We ran r²SCAN+rVV10 on Sr3SnO(100)/GeAsSe(001) and found that its minimum atom–atom distance between film and substrate is 2.96 angstrom and its interface dipole (ID) is -1.89 eV.
We ran r²SCAN+rVV10 on Au(111)/Y2O3(110) (remark: this method failed a lab check: work of separation) and found that its work of separation is 0.905 J/m².